Simulation summary

KSc₂Te₄ [P2/m, monoclinic]
functional: r2SCAN
magnetization M: 0.00 μ_B/atom

B₂O₃ [Cm, monoclinic]
functional: HSE06
magnetization M: 0.00 μ_B/atom

CoFe₅Ni₄ [P4/m, tetragonal]
functional: r2SCAN
magnetization M: 1.90 μ_B/atom

AsBa₃N [Pnma, orthorhombic]
functional: r²SCAN+rVV10
magnetization M: 0.00 μ_B/atom

Mg₅Sb₄Zn [I2₁2₁2₁, orthorhombic]
functional: r2SCAN
magnetization M: 0.00 μ_B/atom

La2Ac4O6Te3 [Fmmm]
functional: r²SCAN+rVV10
magnetization M: 0.00 μ_B/atom

C₃InTe [P-6, hexagonal]
functional: rev-vdW-DF2
magnetization M: 0.00 μ_B/atom

Ba7PbBe4Ti7O26 [Cm]
functional: r2SCAN
magnetization M: 0.00 μ_B/atom

SeSn₂Te [R3m, rhombohedral]
functional: r²SCAN+rVV10
magnetization M: 0.00 μ_B/atom

As₂Hg [P4₃2₁2, tetragonal]
functional: r2SCAN
magnetization M: 0.00 μ_B/atom

N₄S₃Th₄ [Amm2, orthorhombic]
functional: r2SCAN
magnetization M: 0.00 μ_B/atom

Ag₂O₄PtZn [P2/m, monoclinic]
functional: HSE06
magnetization M: 0.00 μ_B/atom

Na4Zn3V3O12Cl [P63]
functional: r2SCAN
magnetization M: 0.00 μ_B/atom

As₃GeHfTa [Pmm2, orthorhombic]
functional: PBEsol
magnetization M: 0.00 μ_B/atom

CoFe₃Ni₄ [I4/mmm, tetragonal]
functional: r2SCAN
magnetization M: 1.65 μ_B/atom

Ga₂O₉Pd₆ [P2/m, monoclinic]
functional: r2SCAN
magnetization M: 0.00 μ_B/atom

Cu₃TaTe₄ [P-43m, cubic]
functional: r²SCAN+rVV10
magnetization M: 0.00 μ_B/atom

CrO₈Ti₂V₂ [P1, triclinic]
functional: r²SCAN+U
magnetization M: 0.00 μ_B/atom

Cu₁₅ScY₂ [P6/mmm, hexagonal]
functional: r2SCAN
magnetization M: 0.00 μ_B/atom

Ag₃P₆Si₃Sn₂ [I-43m, cubic]
functional: r²SCAN+rVV10
magnetization M: 0.00 μ_B/atom

CaIn₂Nb₃ [P4/mmm, tetragonal]
functional: r2SCAN
magnetization M: 0.00 μ_B/atom

AsHgO₂ [P2₁/c, monoclinic]
functional: r²SCAN+rVV10
magnetization M: 0.00 μ_B/atom

BeB2CN4 [Pmmn]
functional: HSE06
magnetization M: 0.00 μ_B/atom

C₄CaY [I4₁/amd, tetragonal]
functional: r2SCAN
magnetization M: 0.00 μ_B/atom